Calculated properties

When a surface Al atom (bonded to F and 3 O; 1.6 Å below the adsorbate-free surface's top heavy atom) beside intact adsorbed ClF3 on amorphous Al2O3 with 7.2 F per nm² (coverage 0.90 per nm²) is calculated with PBEsol ΔSCF on r²SCAN+rVV10 geometries (remark: its lab check passed, but had no case like this; one small patch, and a learned potential made the glass; the surface is metastable, as it has a lower form; partly dissociated, with a bond stretched by over 18%; a bond of the surface opens), the XPS chemical shift of Al 2p3/2 from the substrate component is -0.10 eV.

We ran RPBE ΔSCF on r²SCAN+rVV10 geometries on a surface Al atom (bonded to 6 Ru and 2 Al, and to F of the adsorbate; level with the adsorbate-free surface's top heavy atom; one of 2 alike) beside reacted CF3 (split into CF (on Ru) and 2 × F (on Al and Ru)) on bare RuAl(110) surface (surface concentration Γ = 1.00 nm⁻²) (remark: its lab check passed, but had no case like this; other products may be lower) and found that its XPS chemical shift of Al 2p3/2 from the substrate component is 0.82 eV.